Simulation summary

one Sc atom on free-standing graphene with a six-atom hole (one ring) whose 6 rim atoms each carry one F, where it lands
functional: r2SCAN+rVV10
QTAIM charge of Sc: 1.60 e
shortest Sc-C distance: 1.99 angstrom
shortest Sc-F distance: 2.13 angstrom

wurtzite AlN [P63mc], Ga on Al's site next to Sc on Al's site, charge 0, atom: Sc with 4 N at 2.04 to 2.07 Å, part of the defect
functional: r²SCAN
net Bader charge on Sc in the ground state: 1.86 e